Simulation summary

Q: What does PET-MAD-S 1.6 (machine-learned potential) give for tetragonal SnSr4S5 (space group #87)?
A: The single-crystal elastic constant C44 is 25.13 GPa, the VRH Poisson's ratio is 0.241, the aggregate compressional wave velocity V_P is 5.052 km s⁻¹, the S-wave velocity of the polycrystalline material is 2.952 km s⁻¹ and the θ_D from elastic constants is 324.7 K.

Task: estimate the PET-OMat-S (machine-learned potential) result for tetragonal Al8Co (space group #139) (remark: doubtful: the cell is unstable against strain in DFT).
Answer: single-crystal elastic constant C44 16.16 GPa, VRH Poisson's ratio 0.393, aggregate compressional wave velocity V_P 6.081 km s⁻¹, S-wave velocity of the polycrystalline material 2.550 km s⁻¹ and θ_D from elastic constants 346.5 K